Within r2SCAN, missing O atom with 2 H atoms added, near the boundary of amorphous HfO$_{2}$ on amorphous SiO$_{2}$ (at a depth of 1.2 Å in amorphous HfO$_{2}$ from interface 1) (remark: one site in one model; the passivant doesn't stay bonded at the defect; this method missed its lab check) is found to have an O–H interatomic distance, q = +4 of 0.985 Å, a harmonic-approximation O-H stretch wavenumber ν̃ at q = +4 of 3343 cm^-1, an anharmonic oxygen-hydrogen stretching wavenumber, charge +4 of 3036 cm^-1, a harmonic ω(O-D) at charge state +4 of 2434 cm^-1 and an anharmonic O–D stretching-mode wavenumber (q = +4) of 2274 cm^-1.

Within r2SCAN, interstitial W in organosilicate glass (SiCOH) with a CH3/Si ratio of 2/3 (charge state +2, E$_{F}$ at midgap, averaged over the lowest-energy site of each cell) (remark: not checked against measurements; the glass is a bond-switching model) is found to have an E$_{sol}$ (ref. bulk W) of 7.36 eV and an incorporation energy relative to an isolated W atom of -0.56 eV.